| compound | space group | case | method | vacuum work function [eV] |
|---|---|---|---|---|
| Sc5Cu4Al(101) surface | P4/mmm, tetragonal | 12.6 Å thin film | DFT (r2SCAN) | 3.6 |